Calculated properties

Co at the Σ5 (310)[001] symmetric tilt grain boundary in bcc Nb, one solute atom per 0.86 nm² / RPBE (remark: the same calculation in r2SCAN missed its lab check; the two sides sheared, so it depends on the coverage) / E_seg at the most favorable segregation site, relative to a substitutional site in bulk Nb (negative if bound): -0.90 eV